Calculated properties

When InAl₂Ga₂P₃As₂ [Cm] is calculated with HSE06, the E_mix (ref. InAl₄P₃As₂ and InGa₄P₃As₂, both Imm2) is 1.988 meV per atom.